First-principles data

crystal, space group, method, result
TlInGeSe3, #11, r2SCAN+rVV10, mean Bader charge on thallium atoms 0.59 e; mean Bader charge on indium atoms 1.24 e; mean Bader charge on germanium atoms 0.58 e; mean Bader charge on selenium atoms -0.80 e
inverse spinel cobalt gallate, #74, r2SCAN+U, electron DOS mass mde 0.28 m₀; effective density of states in the conduction band at 300 K 3.7e+18 per cm³; spacing of the two lowest conduction bands in the spin channel of the CBM 1.60 eV; effective mass of holes 2.1 m₀; hole DOS mass mdh 3.0 m₀; effective density of states in the valence band at 300 K 1.3e+20 per cm³
SrCdBi2, #139, r2SCAN+rVV10, E_form -0.59 eV/atom
C10H4Br4N2, #9, r2SCAN+rVV10, 2p orbital population per C atom (occupied states) 2.6; barycentre of the filled part of the C 2p band referenced to the valence band edge Ev -4.94 eV; 1s orbital population per H atom (occupied states) 0.7; barycentre of the filled part of the H 1s band referenced to the valence band edge Ev -5.76 eV; 2p orbital population per N atom (occupied states) 3.6; barycentre of the filled part of the N 2p band referenced to the valence band edge Ev -3.88 eV